Simulation summary

formula, space group, method, result
Ga3Rh4MgY2, "P-4m2, #115", r2SCAN meta-GGA, Y-site Vzz 1.39 ×10²¹ V/m²; electric field gradient asymmetry η at the yttrium nucleus 0.24; Mg-site Vzz 0.20 ×10²¹ V/m²; electric field gradient asymmetry η at the magnesium nucleus 0.00; Mg quadrupolar coupling magnitude 0.963 MHz; highest nuclear quadrupole resonance frequency of magnesium 0.289 MHz
Ga2La5Ge, "I4/mcm, #140", r2SCAN meta-GGA, mean atoms-in-molecules (AIM) charge on La 1.03 e; mean atoms-in-molecules (AIM) charge on Ga -1.59 e; mean atoms-in-molecules (AIM) charge on Ge -1.96 e